[PBE] WP [P6̄m2, hexagonal], +3% biaxial strain in the (0001) plane: lowest optical phonon at the zone centre (negative if imaginary) = 357.5 cm⁻¹
[PET-MAD-S 1.6 (machine-learned potential)] Ca₃BeF₈ [Cmmm, orthorhombic]: lowest optical phonon at the zone centre (negative if imaginary) = -293.6 cm⁻¹
[GFN1-xTB (tight binding)] rutile TiO₂, +1.8% shear strain between [110] and [001]: lowest optical phonon at the zone centre (negative if imaginary) = -177.7 cm⁻¹
[PBE] ScCu2AlO4 [P2/m]: lowest optical phonon at the zone centre (negative if imaginary) = 62.83 cm⁻¹, mean electronic relative permittivity = 5.820